Computed values

Calculations on the surface step SiH₂I₂* → SiHI₂* + H* on the Ni termination of δ-Ni₂Si(100) (cell axes b < a < c) covered beforehand with 2.9 CH₂CHCH₂ per nm² (periodic surface cell of 1.05 square nanometres) with r2SCAN+rVV10//rev-vdW-DF2 (remark: the same calculation in rev-vdW-DF2 missed its lab check on clean surfaces' barriers; the layer rearranges into a higher form than its reference, and a lower one may exist) yield a transition-state energy relative to the separately adsorbed products of 0.68 eV, an E_TS − E(gas-phase reactant) of -1.54 eV and a difference in gas-referenced transition-state energy between the covered and clean surfaces (covered − clean) of 1.21 eV.
With HSE06-D3(BJ)//r2SCAN+rVV10, we obtain for the reaction O-H* + O-BCl2* → (O)2BCl* + HCl (later ligand exchange; following O-H* + BCl3 → O-BCl2* + HCl; the grafted B is bonded to two O of the surface) on hydroxylated monoclinic HfO2(001), with 7.6 bridging OH per nm² (1.06 nm² cell) (remark: r2SCAN+rVV10 missed its lab check on barriers; a lower path may exist; the path ends above the lowest product, and the step's own rise may be far lower; the products lie above the transition state; the saddle covers only part of the step) an overall kinetic barrier (largest E_later − E_earlier over all pairs of states, counting desorption) of 1.75 eV.
Calculations on an O atom (bonded to 1 Ga and 2 Zn; 3.92 Å from the defect) at an O vacancy (charge +2; the missing O was bonded to 3 Ga; nearest metals Ga at 2.0 Å, Ga at 2.2 Å, Ga at 2.2 Å, Ga at 3.1 Å and Ga at 3.6 Å) in amorphous Ga-Zn-O with Ga:Zn = 5:1 with r²SCAN (remark: such values missed their lab check; a learned potential made the glass) yield a ¹⁷O QCC (C_Q) of 5.22 MHz and an EFG asymmetry parameter η of 0.49.
Calculations on one impact of a neutral 25 eV Cl atom on F- and NH-containing amorphous Si₃N₄ after atomic rearrangement (0° incidence, line of flight 1.77 Å from H located 0.7 Å above the top and 1.30 Å from N located at the top, surface temperature 0 K) with RPBE on r2SCAN geometries (remark: not checked against measurements; a longer run might end differently; one trajectory, not a mean; a learned potential made the glass) yield a long-term energy change, relaxed Cl-bearing slab and sputtered species at rest, relative to the intact slab plus the free Cl projectile of -0.58 eV.